r2SCAN+rVV10 run on Si(110):H (1 H per top Si), etch step (*Si)(*SiH)2SiCl + HCl(g) → (*SiH)2SiCl2 + *SiH (HCl breaking the Si-Si back bond), 1.25 nm² cell (remark: this method missed its lab check on barriers) finished: reaction barrier measured from the adsorbed initial state = 2.27 eV, relative TS energy (separated reactants = 0) = 2.09 eV, reverse barrier = 2.56 eV
r2SCAN+rVV10 run on a-HfO2 with 6.7 F/nm², etch step *HfF5 + *O + HF(g) + H2O(g) → *HfF5-F + *O-H + H2O(g) (HF splitting its H-F bond over HfF5 and O, with H2O as the proton's relay), at a site where one Hf atom starts bonded to F at 1.89, F at 2.06, F at 2.09, F at 2.15, F at 2.16, O at 1.96 Å, 1.19 nm² cell (remark: not checked against measurements; a barrierless path may exist; a higher saddle may lie on the way; a lower path may exist; one patch of a glass that a learned potential made; one site of one small amorphous model; the saddle may be that of another motion; the surface is metastable, as it has a lower form) finished: reaction barrier with respect to the adsorbed reactant = 0.86 eV, transition-state energy vs. reactants at infinite separation = -1.19 eV, transition-state energy relative to the adsorbed products = 0.40 eV
ωB97M-V//r2SCAN+rVV10 run on fluorinated bixbyite In2O3(111), with 3.4 F per nm², ligand transfer F* + Si(CH3)4 → CH3* + SiF(CH3)3, which hands CH3 to a top In atom (originally bonded to 3 O and 3 F), 1.78 nm² cell (remark: r2SCAN+rVV10 missed its lab check on barriers) finished: reaction barrier with respect to the adsorbed reactant = 1.59 eV, transition-state energy vs. reactants at infinite separation = 1.19 eV, transition-state energy relative to the adsorbed products = 1.56 eV, Ea,overall (largest rise from any state to a later one, incl. desorption) = 1.59 eV
rev-vdW-DF2//r2SCAN+rVV10 run on amorphous WO3 with 4.1 OH/nm² (model of the native oxide on W), reaction HfCpCl3 → Hf(C5H5)Cl2* + Cl* (HfCpCl3 = trichloro(cyclopentadienyl)hafnium), 1.46 nm² cell (remark: r2SCAN+rVV10 missed its lab check on barriers; one patch of a glass that a learned potential made) finished: energy barrier with respect to the adsorbed state = 1.09 eV, ETS − E(separated reactants) = 0.09 eV
rev-vdW-DF2//r2SCAN+rVV10 run on otherwise H-saturated Si(001)(2×1), reaction Cl* + H* → HCl(g) (recombinative desorption) at the two atoms of one dimer (Si-Cl and C-H), 2.36 nm² cell (remark: r2SCAN+rVV10 missed its lab check on barriers; a lower path may exist) finished: barrier height = 2.72 eV, energy barrier of the reverse surface reaction, from adsorbed products = 0.11 eV, Ea,overall incl. desorption (largest energy increase from any state to a later one) = 3.00 eV
HSE06-D3(BJ)//r2SCAN+rVV10 run on β-ZrF4(100) with one additional formula unit of ZrF4, ligand transfer F* + TiCl4 → Cl* + TiFCl3, which hands Cl to the added Zr atom (originally bonded to 6 F), 1.54 nm² cell (remark: r2SCAN+rVV10 missed its lab check on barriers; a higher saddle may lie on the way; a lower path may exist; the saddle may be that of another motion; this method's largest rise lies between other states) finished: reaction barrier with respect to the adsorbed reactant = 0.05 eV, transition-state energy vs. reactants at infinite separation = -0.95 eV, reverse barrier height referenced to an intermediate = 0.16 eV, Ea,overall (largest rise from any state to a later one, incl. desorption) = 1.06 eV
RPBE//r2SCAN+rVV10 run on amorphous SiO2 with 4.1 OH groups per square nanometer, reaction O-SiH2(NHtBu)* + H2O → O-SiH2(OH)* + tBuNH2 (co-reactant's ligand exchange; following O-H* + SiH2(NHtBu)2 → O-SiH2(NHtBu)* + tBuNH2; the grafted Si is bonded to one O of the surface), 1.45 nm² cell (remark: r2SCAN+rVV10 missed its lab check on barriers; a higher saddle may lie on the way; one patch of a glass that a learned potential made) finished: activation energy with respect to the adsorbed reactant = 0.34 eV, saddle-point energy relative to the separated reactants = 0.21 eV, Ea,overall incl. desorption (largest energy increase from any state to a later one) = 0.45 eV
RPBE//r2SCAN+rVV10 run on Cu (111), bare, reaction Ru(EtCp)(NC4H4) → Ru(EtCp)* + NC4H4* (Ru(EtCp)(NC4H4) = (ethylcyclopentadienyl)(pyrrolyl)ruthenium), 0.88 nm² cell (remark: r2SCAN+rVV10 missed its lab check on barriers; a lower, reacted state exists; crowded by its periodic images) finished: energy barrier with respect to the adsorbed state = 1.61 eV
optB88-vdW//r2SCAN+rVV10 run on bare TiN(100), reaction aniline → NHPh* + H* (by N-H scission, with the H going to the surface's N), 1.16 nm² cell (remark: r2SCAN+rVV10 missed its lab check on barriers) finished: energy barrier with respect to the adsorbed state = 0.93 eV, ETS − E(separated reactants) = -0.38 eV
r2SCAN on r2SCAN+rVV10 geometries run on hydrogenated a-SiCN containing 39 atom % H (Si36N22C28H54 supercell), reaction Si-N + CH3OH → Si-OCH3 + H-N of one molecule with one Si-N bond, at the bond with the lowest transition state found (remark: barely checked against measurements; the glass is a bond-switching model; probably about 0.2 eV too low, to judge by coupled cluster on molecules; the attacked bond doesn't fully break) finished: activation energy relative to the molecule's lowest-energy state next to the bond = 0.94 eV
r2SCAN+rVV10 run on amorphous Al2O3 surface bearing 7.2 OH groups per nm², reaction Ru(dmbd)(CO)3 → Ru(dmbd)(CO)2* + CO (Ru(dmbd)(CO)3 = tricarbonyl(2,3-dimethylbutadiene)ruthenium), 1.11 nm² cell (remark: this method missed its lab check on barriers; one patch of a glass that a learned potential made; the slab has a lower form) finished: energy barrier with respect to the adsorbed state = 1.55 eV, ETS − E(separated reactants) = 0.58 eV
rev-vdW-DF2//r2SCAN+rVV10 run on non-crystalline Si3N4 with 4.3 surface NH2 and 4.3 surface NH per square nanometer, reaction C2H2N3* + H2 → triazole + H* at a full inhibitor layer of 1,2,4-triazole (bound by triazole + NH2* → C2H2N3* + NH3; 3.4 per nm²), 1.16 nm² cell (remark: r2SCAN+rVV10 missed its lab check on layers' densities and losses; its edge-sharing tetrahedra may be unusually reactive; one patch of a glass that a learned potential made; the slab has a lower form) finished: energy barrier with respect to the adsorbed state = 2.88 eV, ETS − E(separated reactants) = 2.78 eV, reaction energy to the fully separated products, referenced to the separated reactants = 0.81 eV